Simulation summary

According to r²SCAN+U, CaCuPu2O8 in Cmmm, orthorhombic has an energy of formation of -2.40 eV per atom. According to r²SCAN, RhPt12Ga3 in P4/mmm, tetragonal has an energy of formation of -0.33 eV per atom. According to r²SCAN, Pt7InGe2 in I4/mmm, tetragonal has an energy of formation of -0.44 eV per atom. At the r²SCAN level, VMnRu in I4mm, tetragonal shows an energy of formation of -0.26 eV per atom. At the r²SCAN+rVV10 level, KCr5Te6Se2 in C2/m, monoclinic shows an energy of formation of -0.64 eV per atom. At the r²SCAN level, MgHf3 in I4/mmm shows an energy of formation of 0.10 eV per atom. According to r²SCAN, Na6HgO4 in P63mc, hexagonal has an energy of formation of -1.19 eV per atom. According to r²SCAN, LaCoZn in P-62m, hexagonal has an energy of formation of -0.06 eV per atom.